Calculations on the band of the umbrella of CH3 bonded to N (2 modes per cell) at the reacting site after the step N-H* + Mo(NtBu)2(NMe2)2 → N-Mo(NtBu)2(NMe2)* + HNMe2 on β-Si3N4(0001) surface terminated with 6.0 NH2 and 6.0 NH per nm² (cell covering 1.5 square nanometres) with r2SCAN+rVV10 (remark: not checked against measurements; the product may have lower forms) yield an infrared intensity (per cell, field normal to the surface) of 0.0 km/mol.
With PBEsol, we obtain for the band of the O-H stretch of hydrogen-bonded OH bonded to two Hf (3 modes per cell) at the reacting site before the step O-H* + MoO2Cl2 → O-MoO2Cl* + HCl on hydroxylated monoclinic HfO2(001) (bridging OH density 7.6 nm⁻²) (cell covering 1.1 square nanometres) (remark: not checked against measurements; rough, from few k-points) an infrared intensity (per cell, summed over both in-plane directions) of 4000 km/mol.
Calculations on the band of the O-H stretch of OH bonded to two Al (one mode per cell) at the reacting site after the step O-SiMe3* + AlMe3 → O-AlMe2* + SiMe4 (earlier: SiMe3(NMe2) binds at O-H and loses NMe2 as HNMe2) on hydroxylated α-Al2O3(0001) surface with 15.3 bridging OH groups per nm² (cell covering 1.4 square nanometres) with PBEsol (remark: not checked against measurements; the product may have lower forms) yield an infrared intensity (per cell, field normal to the surface) of 11 km/mol.
With r2SCAN+rVV10, we obtain for the band of the Si-O stretch of OH bonded to Si (mixed with the motion of the slab's own bonds; 4 modes per cell) at the reacting site after the step O-HfCl3* + glycol → O-HfCl2(OCH2CH2OH)* + HCl (earlier: HfCl4 binds at O-H and loses Cl as HCl) on Q³ α-cristobalite SiO2(101) surface (4.9 SiOH nm⁻²) (cell covering 1.6 square nanometres) (remark: not checked against measurements; the product may have lower forms) an infrared intensity (per cell, field normal to the surface) of 80 km/mol.
Calculations on the band of the Si-O stretch of O bonded to Ga and Si (one mode per cell) at the reacting site before the step O-H* + O-Si(SiCl3)Cl2* → (O)2Si(SiCl3)Cl* + HCl (earlier: Si2Cl6 binds at O-H and loses Cl as HCl; SiCl3 = trichlorosilyl) on InGaZnO4 (amorphous, surface OH: 6.9 nm⁻²) (cell covering 1.2 square nanometres) with rev-vdW-DF2 (remark: not checked against measurements; one small patch, and a learned potential made the glass) yield an infrared intensity (per cell, field normal to the surface) of 35 km/mol.
Calculations on the band of the bend of SiH bonded to three Si (the higher in wavenumber of 2 such; one mode per cell) at the reacting site after the step Si2H5* → SiH* + SiH4(g) (at two bonded surface atoms (Si-Si2H5 and Si-H)) on otherwise hydrogen-terminated Si(110) surface (cell covering 1.3 square nanometres) with rev-vdW-DF2 (remark: not checked against measurements; the product may have lower forms) yield an infrared intensity (per cell, field normal to the surface) of 0.3 km/mol.
With PBEsol, we obtain for the band of the antisymmetric C-H stretch of CH3 bonded to N (2 modes per cell) at the reacting site after the step SiMe3(NMe2) → SiMe3* + NMe2* on Al(111) (clean) (cell covering 1.1 square nanometres) (remark: not checked against measurements; the product may have lower forms) an infrared intensity (per cell, field normal to the surface) of 14 km/mol.
With PBEsol, we obtain for the band of the O-H stretch of weakly hydrogen-bonded OH bonded to Si (2 modes per cell) at the reacting site after the step O-H* + HfCl4 → O-HfCl3* + HCl on Si0.5Ge0.5(100), with OH on each dimer's Si and H on its Ge, on alternate sides of the row (1.2 nm² cell) (remark: not checked against measurements; one random arrangement of the alloy; the product may have lower forms; rough, from few k-points) an infrared intensity (per cell, summed over both in-plane directions) of 1300 km/mol.